crystal & symmetry & case & functional & remark & conduction band minimum below the vacuum level [eV] \\
\hline
(010)-oriented orthorhombic sodium nickel dioxide surface & #59 & 9.0 Å film & optB88-vdW & - & 3.86 \\
(110)-oriented tetragonal RbKBrI surface & #123 & 10.4 Å film & r2SCAN & - & 1.24 \\
(100)-oriented tetragonal Ca4BiTe2Br surface & #139 & 12.5 Å film & GAM & - & 2.77 \\
(110)-oriented tetragonal NaAlSe2 surface & #122 & 7.0 Å film & r2SCAN & - & 2.49 \\
trigonal BeTlSbCl6 & #143 & nanosheet, 2 layers & EV93 & doubtful & 1.49 \\
GaAl2P2Sb & I-4m2 & (100) surface, 8.0 Å film & HLE16 & - & 4.59 \\
(11-20)-oriented hexagonal CuZnAs surface & #186 & 8.2 Å film & r2SCAN & - & 4.23 \\
(010)-oriented orthorhombic CsNa2H2F surface & #71 & 9.2 Å film & HSE06 & - & 0.61 \\
potassium trifluoromanganate & - & (100)-oriented film, about 9 Å thick & HSE12 & not the ground state & 1.68 \\
(010)-oriented orthorhombic AgInTiS3 surface & #63 & 15.1 Å film & HISS & - & 4.05 \\
Cs2NaScH6 & - & (110) film, about 9 Å thick, with F for the outermost H & optB88-vdW & - & 2.54 \\
(11-20)-oriented trigonal MgCd3SeTe3 surface & #156 & 4.5 Å film & HSE06 & - & 3.11 \\
(010)-oriented orthorhombic CuPS surface & #62 & 7.1 Å film & r2SCAN & - & 5.27 \\
(100)-oriented orthorhombic Rb2GeClBr3 surface & #71 & 5.2 Å film & PBEsol & - & 2.78 \\
YGaF6 & Fm-3m & (001) surface, 16.2 Å film & r2SCAN+D3(BJ)-ATM & - & 3.13 \\
SiP & R3m & sheet, 2 layers & HLE17 & - & 5.18 \\